tetragonal Mn₂AuZn (P4/mmm) by LDA (VWN) (remark: not the ground state) => net magnetic moment μ 1.85 μB/atom
MnFePd3Ni3 (Pmmm), +2.4% uniaxial strain along [010] by PBEsol => net magnetic moment μ 1.22 μB/atom
MnBi2Te4, sheet by SCAN => net magnetic moment μ 0.71 μB/atom
trigonal MnBr₂ (P3̄m1) by PBE (remark: not the ground state) => net magnetic moment μ 1.67 μB/atom
GeVCSn (P3m1), on the lattice of GeSiCSn by PBEsol => net magnetic moment μ 0.07 μB/atom
monoclinic RuCoSi₂ (P2₁) by PBEsol => net magnetic moment μ 0.19 μB/atom
VZrS4 (P-3m1), on the lattice of HfZrS4 by PBE+D3(BJ) => net magnetic moment μ 0.18 μB/atom
rhombohedral Ba₃ScFeO₆ (R3̄c) by r2SCAN => net magnetic moment μ 0.00 μB/atom